MACE-MPA-0+D3(BJ) (machine-learned potential) predicts that Sr3O2S (space group P-3m1) has a formation energy of -2.7 eV per atom.

MACE-MPA-0 (machine-learned potential) predicts that Nb2S2SeTe (space group P3m1) (P3m1 ordering, 27% unlike pairs) (remark: doubtful: it includes the strain energy of another functional's geometry) has a formation energy of -0.8 eV per atom.

PET-MAD-S 1.6 (machine-learned potential) gives W6TaTi (space group Pmmm) a formation energy of -0.1 eV per atom.

rVV10 predicts that MoWS6 (space group Amm2) has a formation energy of -0.3 eV per atom.

DFT (r2SCAN) gives Ta2VC3 (space group P-3m1) a formation energy of -0.7 eV per atom.

DFT (PBEsol) predicts that InB7P5As3 (space group Cm) (remark: doubtful: it includes the strain energy of another functional's geometry) has a formation energy of -0.1 eV per atom.

PET-MAD-S 1.6 (machine-learned potential) gives PbSn2In3Na2 (space group Pmmm) a formation energy of -0.1 eV per atom.

MS2 gives Zn3Hg3SeTe5 (space group P3m1) (remark: doubtful: it includes the strain energy of another functional's geometry) a formation energy of -0.3 eV per atom.